Calculated properties

crystal, case, theory, formation energy with Fermi level in mid gap [eV]
cesium bismuth bromide perovskite, "oxygen dopant on a bromine site, 3e site at (0.5, 0, 0), most favorable growth conditions for the defect", r2SCAN+rVV10 with HSE06 band edges, 1.39